Computed values

Cd3SiO5 (P4/nmm), (101) surface / r2SCAN meta-GGA (remark: may be polar) / surface energy γ: 1.51 J/m²
(21-30) Ca2Pd surface (P-62m) / r2SCAN meta-GGA / surface energy γ: 0.63 J/m²
(211) Ti4CuGa11 surface (I4/mmm) / r2SCAN meta-GGA / surface energy γ: 1.07 J/m²
(0001) Si5C5H2 surface (P3m1) / r2SCAN+rVV10 / surface energy γ: 0.17 J/m²
(111) Al3Si surface (Pm-3m) / r2SCAN meta-GGA / surface energy γ: 0.71 J/m²
Ta3Re4Al (I4/mmm), (211) surface / DFT (PBEsol) / surface energy γ: 3.59 J/m²
(111) Ni2CuAl surface (Fm-3m) / r2SCAN meta-GGA / surface energy γ: 2.32 J/m²
LaWN3 (Pca21), (114) surface / r2SCAN meta-GGA (remark: may be polar) / surface energy γ: 1.62 J/m²
(021) Mg2TaBO6 surface (Pnma) / r2SCAN meta-GGA / surface energy γ: 1.18 J/m²
(112) ZrZnAlGe surface (I-4m2) / r2SCAN meta-GGA / surface energy γ: 1.34 J/m²
(11-21) CdTe3 surface (P-3m1) / r2SCAN+D4 (remark: perhaps lowered by a distortion) / surface energy γ: 0.06 J/m²
SnN2 (Pa-3), (201) surface / r2SCAN+rVV10 / surface energy γ: 2.17 J/m²
(100) YAl3Te6 surface (P2/m) / r2SCAN+rVV10 (remark: may be polar) / surface energy γ: 0.46 J/m²
Ni5Be6 (Immm), (100) surface, no spin / r2SCAN meta-GGA / surface energy γ: 2.35 J/m²
(103) Zr4NiGe surface (I422), spin polarisation off / DFT (PBEsol) / surface energy γ: 2.03 J/m²
(100) Sc2Pt5Al surface (Pbam) / r2SCAN meta-GGA / surface energy γ: 1.69 J/m²
(0001) AlB2 surface (P6/mmm) / DFT (PBEsol) / surface energy γ: 1.33 J/m²
(11-23) KInTe2 surface (R-3m) / r2SCAN+rVV10 / surface energy γ: 0.34 J/m²
(110) MgIr2S4 surface (Fd-3m) / r2SCAN meta-GGA (remark: may be polar) / surface energy γ: 1.30 J/m²
(21-31) Mn2C surface (P-31m) / r2SCAN meta-GGA / surface energy γ: 2.00 J/m²
(131) Mn2Co3Al surface (Cmmm) / r2SCAN meta-GGA / surface energy γ: 2.42 J/m²
(111) Pt17Ge9 surface (Cm) / r2SCAN meta-GGA (remark: perhaps lowered by a distortion) / surface energy γ: 1.22 J/m²
(111) Rh11PdIn20Ga4Te4 surface (Amm2) / r2SCAN meta-GGA / surface energy γ: 0.94 J/m²
(111) Mo2C surface (Pbcn) / r2SCAN meta-GGA / surface energy γ: 2.73 J/m²